Computed values

- I-42d CuAlSe2(101) on I-42d AgAlS2(101): r²SCAN+rVV10 with HSE06 band edges (remark: not checked against measurements) band offset VBM(CuAlSe2) − VBM(AgAlS2) 1.03 eV, band offset CBM(CuAlSe2) − CBM(AgAlS2) 0.14 eV
- cubic CoSi2(111) grown on SnSe(100) [Pnma]: r²SCAN+rVV10 (remark: this method failed a lab check: work of separation) interface separation energy 0.68 J/m²
- junction between GaN and Al0.5Ga0.5N, strained to GaN (10−10): HSE06 + spin-orbit coupling (remark: this method failed a lab check: barrier for holes) band offset VBM(GaN) − VBM(Al0.5Ga0.5N) 0.269 eV
- a-Ta0.7In0.3O2.2/GaN stack: dielectric-dependent PBE0 (remark: a learned potential made the glass) calculated energy gap of the insulator 5.412 eV
- In(001)/GaTe monolayer contact: r²SCAN+rVV10 work of separation without relaxation 0.308 J/m², interfacial spacing 3.459 Å, work function Φ of the contact 4.037 eV, shift of the vacuum level caused by the 2D overlayer -0.047 eV
- HfNi2Si2 on AlN(000-1): r²SCAN with HSE06 band edges (remark: this method failed its lab check) n-type SBH 2.22 eV, p-type SBH 3.39 eV
- junction between In0.875Ga0.125As and GaAs0.5625Sb0.4375, strained to InP (001): HSE06 + spin-orbit coupling band offset CBM(GaAs0.5625Sb0.4375) − CBM(In0.875Ga0.125As) 0.560 eV, band offset VBM(In0.875Ga0.125As) − VBM(GaAs0.5625Sb0.4375) -0.239 eV, calculated band gap E_g of In0.875Ga0.125As 0.369 eV, calculated band gap E_g of GaAs0.5625Sb0.4375 0.690 eV
- junction between AlAs0.625Sb0.375 and Al0.3125Ga0.6875As0.8125Sb0.1875, strained to InP (001): HSE06 + spin-orbit coupling band offset CBM(Al0.3125Ga0.6875As0.8125Sb0.1875) − CBM(AlAs0.625Sb0.375) -0.219 eV, band offset VBM(AlAs0.625Sb0.375) − VBM(Al0.3125Ga0.6875As0.8125Sb0.1875) -0.229 eV, calculated band gap E_g of AlAs0.625Sb0.375 1.523 eV, calculated band gap E_g of Al0.3125Ga0.6875As0.8125Sb0.1875 1.075 eV